Computed values

Within DFT-PBEsol, Ge8S3Se5 (space group #12) (at a pressure of 0.5 GPa) is found to have a calculated band gap Eg of 0.0 eV. polydymite (Ni3S4) was studied in WC, where its D(E) averaged from about 0.4 eV below to about 0.4 eV above EF equals 0.569 states/eV per atom. Ni2FeMn (space group #123) was studied in DFT-PBEsol (remark: not the ground state), where its volume equals 11 Å3/atom. Ge7C (space group #156) was studied in GFN1-xTB (tight binding), where its volume equals 21 Å3/atom. rutile TiO2 (space group #136) (at a pressure of 3 GPa) was studied in TASK, where its reciprocal of the direction-averaged inverse hole effective mass equals 2.639 m_e. Experiment gives TiO2 (anatase, I41/amd) at ambient pressure a hole mass of 0.8 m_e (298 K). ZnSiS3 (space group #9) (uniaxial [001] strain of +1.5%) was studied in SevenNet-l3i5 (machine-learned potential), where its total energy per atom referenced to zero strain equals 0.974 meV atom⁻¹ and its uniaxial tensile stress (negative in compression) equals 0.963 GPa. Within MACE-MPA-0 (machine-learned potential), AlScO3 (space group #161) (uniaxial [11-20] strain of +2.4%) is found to have a total energy per atom referenced to zero strain of 5.064 meV atom⁻¹ and a uniaxial tensile stress (negative in compression) of 6.800 GPa. Within rev-vdW-DF2, SnZnO2 (space group #6) is found to have a Zn-site bond length averaged over the 4 nearest neighbours of 2.031 Å. BiFePbBaO6 (space group #216) was studied in rVV10+U, where its largest local magnetic moment (spin contribution) equals 3.350 μ_B. AlGaIn2P4 (space group #82) was studied in DFT-PBEsol, where its volume equals 23 Å3/atom. AlAg3 (space group #225) was studied in DFT-PBEsol, where its D(E) averaged from about 0.2 eV below to about 0.2 eV above EF equals 0.264 states/eV per atom, its Fermi-surface average of vF equals 13.39 10⁵ m/s, its direction-averaged Drude plasma frequency equals 8.846 eV and its ρ0λ averaged over transport directions equals 8.612 10⁻¹⁶ Ω m². Within DFT (LDA), BiCoZr (space group #216) (uniaxial [110] strain of -1.5%) is found to have a lowest zone-center optical phonon frequency (negative if imaginary) of 185.9 1/cm. Ru3CoSi8 (space group #221) was studied in PET-OMat-S (machine-learned potential) (remark: without LO-TO splitting), where its highest Γ-point phonon frequency equals 347 1/cm. Within DFT-PBE, SnMgN2 (space group #166) is found to have a ΔHf of 0.4 eV per atom. Within DFT (LDA), AlFeLa2O6 (space group #123) (at a pressure of 12 GPa) (remark: doubtful) is found to have a net magnetization of 0.2 μB per atom. ScGa3O6 (space group #146) (lattice parameters set to Ga3AlO6 values) was studied in DFT-PBE, where its calculated band gap Eg equals 3.9 eV.